Simulation summary

When diethyl sulfide adsorbed on bare Ru(0001) (1.01 nm² cell) is calculated with transition-state theory on optB88-vdW//r2SCAN+rVV10 (remark: not checked against measurements), the Arrhenius E_des for intact molecular desorption at 250 °C is 1.98 eV, the log10 of the first-order rate constant for molecular desorption in s⁻¹ at 150 °C is -6.3, the log10 of the first-order rate constant for molecular desorption in s⁻¹ at 250 °C is -1.8, the log10 of the first-order rate constant for molecular desorption in s⁻¹ at 350 °C is 1.2 and the log10 of the first-order rate constant for molecular desorption in s⁻¹ at 450 °C is 3.4. We ran transition-state theory on HSE06-D3(BJ)//r2SCAN+rVV10 on tetrakis(tert-butoxo)hafnium adsorbed on a full inhibitor layer of acetic acid (bound by AcOH + OH* → C2H3O2* + H2O; 3.4 per nm²) on non-crystalline SiO2 with 4.1 surface OH groups per square nanometer (in-plane cell area 1.45 nm²) (remark: not checked against measurements; one patch of a glass that a learned potential made; the slab has a lower form; with estimated vibrations) and found that its Arrhenius E_des for intact molecular desorption at 250 °C is 1.14 eV, its log10 of the first-order rate constant for molecular desorption in s⁻¹ at 150 °C is 9.3 and its log10 of the first-order rate constant for molecular desorption in s⁻¹ at 250 °C is 11.9. We ran transition-state theory on optB88-vdW//r2SCAN+rVV10 on (dimethylamino)trimethylsilane adsorbed on Mo(110)-(2×1)-O (0.5 ML, threefold hollow sites) (in-plane cell area 1.12 nm²) (remark: not checked against measurements) and found that its Arrhenius E_des for intact molecular desorption at 250 °C is 0.79 eV, its log10 of the first-order rate constant for molecular desorption in s⁻¹ at 150 °C is 9.7, its log10 of the first-order rate constant for molecular desorption in s⁻¹ at 250 °C is 11.5 and its log10 of the first-order rate constant for molecular desorption in s⁻¹ at 350 °C is 12.7. When tetrakis(dimethylamido)molybdenum adsorbed on a full inhibitor layer of acetylacetone (enol) (bound by Hacac + NH2* → C5H7O2* + NH3; 3.4 per nm²) on a-Si3N4 with 4.3 NH2/nm² and 4.3 NH/nm² (in-plane cell area 1.16 nm²) is calculated with transition-state theory on optB88-vdW//r2SCAN+rVV10 (remark: not checked against measurements; one patch of a glass that a learned potential made; the slab has a lower form; with estimated vibrations), the Arrhenius E_des for intact molecular desorption at 250 °C is 1.13 eV, the log10 of the first-order rate constant for molecular desorption in s⁻¹ at 150 °C is 6.3, the log10 of the first-order rate constant for molecular desorption in s⁻¹ at 250 °C is 8.9 and the log10 of the first-order rate constant for molecular desorption in s⁻¹ at 350 °C is 10.6. When Mo(CO)6 adsorbed on a full inhibitor layer of CF3COOH (bound by CF3COOH + OH* → C2O2F3* + H2O; 3.6 per nm²) on non-crystalline Al2O3 with 7.2 surface OH groups per square nanometer (in-plane cell area 1.11 nm²) is calculated with transition-state theory on r2SCAN+rVV10 (remark: not checked against measurements; one patch of a glass that a learned potential made; the slab has a lower form; with estimated vibrations), the Arrhenius E_des for intact molecular desorption at 250 °C is 0.52 eV, the lg(A/s⁻¹) for desorption of the undissociated molecule, T = 250 °C is 16.4, the log10 of the first-order rate constant for molecular desorption in s⁻¹ at 150 °C is 10.2, the log10 of the first-order rate constant for molecular desorption in s⁻¹ at 250 °C is 11.4 and the log10 of the first-order rate constant for molecular desorption in s⁻¹ at 350 °C is 12.2. We ran transition-state theory on ωB97M-V//r2SCAN+rVV10 on HfCl4 adsorbed on a full inhibitor layer of ethanol (bound by EtOH + OH* → C2H5O* + H2O; 5.9 per nm²), less one molecule per cell, on non-crystalline HfO2 with 6.7 surface OH groups per square nanometer (in-plane cell area 1.19 nm²) (remark: not checked against measurements; it binds more strongly between the inhibitors; one patch of a glass that a learned potential made; rates may be too high at low temperature; with estimated vibrations) and found that its Arrhenius E_des for intact molecular desorption at 250 °C is 0.56 eV, its log10 of the first-order rate constant for molecular desorption in s⁻¹ at 150 °C is 9.8, its log10 of the first-order rate constant for molecular desorption in s⁻¹ at 250 °C is 11.1 and its log10 of the first-order rate constant for molecular desorption in s⁻¹ at 350 °C is 12.0. When RuO4 adsorbed on a full inhibitor layer of benzenethiol (bound by PhSH → C6H5S* + ½ H2; 5.4 per nm²) on bare Cu(111) (1.48 nm² cell) is calculated with transition-state theory on r2SCAN+rVV10 (remark: not checked against measurements; the adsorbed precursor is ionized, so this holds only at about one per cell; with estimated vibrations), the Arrhenius E_des for intact molecular desorption at 250 °C is 0.82 eV, the lg(A/s⁻¹) for desorption of the undissociated molecule, T = 250 °C is 15.4, the log10 of the first-order rate constant for molecular desorption in s⁻¹ at 150 °C is 5.6, the log10 of the first-order rate constant for molecular desorption in s⁻¹ at 250 °C is 7.5 and the log10 of the first-order rate constant for molecular desorption in s⁻¹ at 350 °C is 8.8. When MoF6 adsorbed on W (110), bare (in-plane cell area 1.13 nm²) is calculated with transition-state theory on rev-vdW-DF2//r2SCAN+rVV10 (remark: this method missed its lab check on desorption), the Arrhenius E_des for intact molecular desorption at 250 °C is 2.51 eV, the log10 of the first-order rate constant for molecular desorption in s⁻¹ at 150 °C is -13.5, the log10 of the first-order rate constant for molecular desorption in s⁻¹ at 250 °C is -7.8, the log10 of the first-order rate constant for molecular desorption in s⁻¹ at 350 °C is -3.9 and the log10 of the first-order rate constant for molecular desorption in s⁻¹ at 450 °C is -1.2. We ran transition-state theory on optB88-vdW//r2SCAN+rVV10 on bis(cyclopentadienyl)ruthenium adsorbed on a full inhibitor layer of pyridine (bound by pyridine → C5H4N* + ½ H2; 4.5 per nm²), less one molecule per cell, on clean (100) surface of TiN (in-plane cell area 1.78 nm²) (remark: not checked against measurements; with estimated vibrations) and found that its Arrhenius E_des for intact molecular desorption at 250 °C is 0.61 eV, its log10 of the first-order rate constant for molecular desorption in s⁻¹ at 150 °C is 9.0, its log10 of the first-order rate constant for molecular desorption in s⁻¹ at 250 °C is 10.4 and its log10 of the first-order rate constant for molecular desorption in s⁻¹ at 350 °C is 11.4. When MoF6 adsorbed on amorphous RuO2 film on Ru(0001) bearing 3.8 OH/nm² (model of the native oxide on Ru) (in-plane cell area 1.57 nm²) is calculated with transition-state theory on r2SCAN+rVV10 (remark: not checked against measurements; a structure isn't fully relaxed; one patch of a glass that a learned potential made; the reference surface relaxed to a lower form), the Arrhenius E_des for intact molecular desorption at 250 °C is 1.50 eV, the lg(A/s⁻¹) for desorption of the undissociated molecule, T = 250 °C is 17.3, the log10 of the first-order rate constant for molecular desorption in s⁻¹ at 150 °C is -0.6, the log10 of the first-order rate constant for molecular desorption in s⁻¹ at 250 °C is 2.8, the log10 of the first-order rate constant for molecular desorption in s⁻¹ at 350 °C is 5.1 and the log10 of the first-order rate constant for molecular desorption in s⁻¹ at 450 °C is 6.8.